Simulation summary

With r2SCAN, we obtain for LiHg2BSe4 (space group I-4) (+3% biaxial strain in the (001) plane, other dimensions held) a lowest optical phonon at the zone centre (negative if imaginary) of 27.99 cm⁻¹.
With PBEsol, we obtain for Cs2RbInI4 (space group P2/m) (remark: doubtful) a hole mass (harmonic mean over directions) of 1.256 m_e.
With r2SCAN, we obtain for Si1 Ti1 Zr1 (space group I4/mmm) (+1.2% biaxial strain in the (001) plane) a strain normal to the (001) plane of -0.626 %.
With MS1, we obtain for Ba4 Cl1 Sb1 Te2 (space group I4/mmm) a formation energy of -1.85 eV per atom.
Calculations on Au1 Li4 (space group I4/mmm) with HSE06 yield a lowest optical phonon at the zone centre (negative if imaginary) of 137.4 cm⁻¹.
With HSEsol, we obtain for Pt1 Zn1 Zr1 (space group P$\bar{6}$2m) (on the lattice of ZrPtAl) a density of states within about 0.2 eV of the Fermi level of 0.564 states/eV per atom.
Calculations on Pb2Ge2STe3 (space group R3m) with r2SCAN yield a lowest optical phonon at the zone centre (negative if imaginary) of 28.06 cm⁻¹.
With MS0, we obtain for Sc2SiTe (space group R3m) a formation energy of -0.90 eV per atom.